DFT results

We ran HISS+SOC on the (110) surface of Ta2SnO6 [C2/m] (3.5 Å film) (remark: doubtful: it includes the strain energy of another functional's geometry) and found that its E_surf is 0.69 J m-2.
When a (110) film of Sc2FePt (about 11 Å thick, with Ru for the outermost Fe) is calculated with DFT (r2SCAN), the work function φ is 4.09 eV.
When Co2Ni4CuPt3 [No. 5] is calculated with EAM (force field), the isotropic aggregate V_S is 2.046 km s⁻¹ and the Debye characteristic temperature from elastic data is 300.9 K.
We ran vdW-DF2 on RhPtNi2 [No. 99] and found that its magnetic moment per atom is 0.35 μB per atom.
We ran PET-OMat-S (machine-learned potential) on CoPS [No. 31] and found that its compression modulus is 145 GPa.
When Sn2GeSiO8 [No. 44] is calculated with hybrid DFT (HSE06), the calculated max. energy gap near E_F is 3.792 eV and the calculated energy of the lowest unoccupied state relative to the highest occupied state is 3.792 eV.
We ran DFT (r2SCAN) on a neutral missing nitrogen atom (site 1 of 4) in YSc4AlN6 [No. 12] (36-atom simulation cell, with respect to the elemental phases) and found that its formation energy E_f is 3.62 eV.
We ran DFT (r2SCAN) on ZrTi5Ga2C2 [No. 38] and found that its near-Fermi-level density of states (DOS, window half-width ≈ 0.4 eV) is 0.627 states/eV per atom and its ΔE_mix vs. Cmcm Ti3GaC and Cmcm Zr3GaC is 15.02 meV/atom.
When a freestanding sheet of Zr3Se4Te2 [No. 12] (2-layer-thick film) is calculated with rVV10, the calculated bandgap is 0.00 eV.
We ran BLYP on a (110) slab of Ta5Ru [No. 123] (11.3 Å slab) and found that its work function φ is 4.17 eV.
We ran hybrid DFT (HSE06) on YPt2Ni3 [No. 191] (remark: doubtful) and found that its spin polarization near the Fermi level is -35.07 % and its highest spin moment of any atom is 0.930 μB.
We ran DFT (r2SCAN) on gallium substituting for boron (3-fold site) in TaMn2B4 [No. 71] (1 in every 20 substituted) and found that its near-Fermi-level density of states (DOS, window half-width ≈ 0.4 eV) is 0.265 states/eV per atom, its spin polarization near the Fermi level is -15.29 %, its net spin magnetisation per cell is 23.57 μB and its highest spin moment of any atom is 2.498 μB.